DFT results

1. AgSbSeS [R3m, #160]: r²SCAN (remark: doubtful: the gap is so narrow that the bands may be inverted) reciprocal of the direction-averaged inverse hole effective mass 0.238 m0
2. InCl₃ (indium(III) chloride), freestanding sheet: LDA (remark: doubtful) reciprocal of the direction-averaged inverse hole effective mass 1.302 m0
3. cinnabar-type mercury selenide, shear strain of +1.2% between the [112̄0] and [11̄00] directions: TASK reciprocal of the direction-averaged inverse hole effective mass 1.131 m0, median optical excitation energy 4.366 eV; vs observed: unstrained HgSe (zinc blende, F-43m): hole mass 0.78 m_e (single value)
4. C₆H₃I₃ [P2₁2₁2₁, #19], at 6 GPa: r²SCAN reciprocal of the direction-averaged inverse hole effective mass 1.007 m0
5. Na₃VTe₄ [P4̄3m, #215]: r²SCAN+SOC (remark: doubtful) reciprocal of the direction-averaged inverse hole effective mass 2.956 m0
6. H6SeSBr2 [R3m], +1% biaxial strain in the (0001) plane: rev-vdW-DF2 (remark: doubtful) reciprocal of the direction-averaged inverse hole effective mass 0.814 m0
7. hexagonal diamond Si [P63/mmc], +1.5% shear strain between [0001] and [1-100]: MS0 reciprocal of the direction-averaged inverse hole effective mass 0.309 m0, E_strain 0.846 meV atom⁻¹, shear component of the stress tensor 0.902 GPa; vs observed: unstrained Si (Fd-3m): hole mass 0.537 m_e
8. Fr₂KAlCl₆ [Fm3̄m, #225]: r²SCAN (remark: doubtful) reciprocal of the direction-averaged inverse hole effective mass 2.546 m0
9. Ti₃Pt₄Bi₄ [I4̄2m, #121]: GLLB-SC reciprocal of the direction-averaged inverse hole effective mass 0.575 m0
10. Zr₃TiO₈ [P4̄3m, #215], -1.2% equibiaxial strain in (001): MN15-L (remark: doubtful) reciprocal of the direction-averaged inverse hole effective mass 2.434 m0
11. Y₃ScO₆ [R3, #146], -1.6% axial strain in the [0001] direction: AK13 (remark: doubtful) reciprocal of the direction-averaged inverse hole effective mass 2.951 m0
12. RbKHgTe [F4̄3m, #216]: PBEsol reciprocal of the direction-averaged inverse hole effective mass 0.550 m0, Hill-averaged shear modulus G_H 9.59 GPa, E_VRH 24.12 GPa, elastic modulus C11 25.37 GPa, elastic modulus C12 12.11 GPa
13. Al₅P₂AsSb₂ [Imm2, #44]: r²SCAN reciprocal of the direction-averaged inverse hole effective mass 0.268 m0, Hill-averaged shear modulus G_H 41.28 GPa, E_VRH 103.8 GPa, Poisson's ratio from the Hill-averaged bulk and shear moduli 0.258, H_V (empirical estimate) 6.234 GPa
14. trigonal selenium: PBEsol reciprocal of the direction-averaged inverse hole effective mass 0.513 m0; vs observed: hole mass 1.4 m_e (trigonal, density-of-states)
15. BaBiSe2F [P4/nmm], +1% uniaxial strain along [110]: GLLB-SC reciprocal of the direction-averaged inverse hole effective mass 0.328 m0
16. LiSbSe₂ [R3̄m, #166]: vdW-DF3-opt1 reciprocal of the direction-averaged inverse hole effective mass 0.704 m0
17. As₂SO₂ [C2, #5], +1.5% equibiaxial strain in (001): LDA reciprocal of the direction-averaged inverse hole effective mass 1.066 m0
18. SiCl₃ [R3̄, #148]: mTASK (remark: doubtful) reciprocal of the direction-averaged inverse hole effective mass 2.885 m0
19. NaLiHfTeO₆ [R3, #146]: mBJ (remark: doubtful) reciprocal of the direction-averaged inverse hole effective mass 5.804 m0
20. LiSbO₂ [P4/nmm, #129]: TPSS reciprocal of the direction-averaged inverse hole effective mass 0.520 m0, median optical excitation energy 3.953 eV
21. Li₂BrI [P4/mmm, #123]: PBEsol+D3 (remark: doubtful) reciprocal of the direction-averaged inverse hole effective mass 0.784 m0
22. AuInS₂ [P4₂/m, #84], +1% equibiaxial strain in (001): PBEsol (remark: doubtful: it relaxed to a cell whose proportions differ from the given one's by over 8%) reciprocal of the direction-averaged inverse hole effective mass 0.995 m0, E_strain 0.084 meV atom⁻¹, mean in-plane normal stress in the tension-positive convention 0.097 GPa
23. monoclinic gallium(III) sulfide [Cc, #9], +1.2% equibiaxial strain in (001): PBEsol reciprocal of the direction-averaged inverse hole effective mass 0.698 m0, E_strain 0.891 meV atom⁻¹, mean in-plane normal stress in the tension-positive convention 0.768 GPa
24. KNaZnCdSbP [P3m1, #156]: mTASK reciprocal of the direction-averaged inverse hole effective mass 0.167 m0